DFT results

Germanium on a lattice site in C in Fd-3m, no. 227 (charge 0, atom: C with 3 C at 1.51 Å and 1 Ge at 1.77 Å, 1.8 Å from the defect) was studied in r2SCAN ΔSCF (remark: such values missed their lab check; r2SCAN's shift here is over 25% off that measured for like bonds), where its C 1s core-electron binding energy shift (ΔCEBE) relative to the pristine lattice equals -1.09 eV, its initial-state term of ΔEB(C 1s) (defective minus perfect crystal) equals -1.05 eV and its final-state term of the C 1s CLS (referenced to the defect-free bulk) equals -0.04 eV.
Within r2SCAN ΔSCF on r2SCAN+rVV10 geometries, a C atom (bonded to 2 O and C) of intact adsorbed EtCOOH on hydroxylated monoclinic HfO2(-111), with 2.3 terminal OH and 2.3 bridging OH per nm² (coverage 0.76 per nm²) (remark: not checked against measurements; at best metastable, as a reacted form is lower; less sure, as electrons probably drifted into a level that the hole pulls down) is found to have a core-level C 1s binding-energy shift (relative to C bonded to 2 O and C in gaseous EtCOOH) of -0.80 eV and a final-state (screening) part of the C 1s shift (relative to C bonded to 2 O and C in gaseous EtCOOH) of -1.69 eV.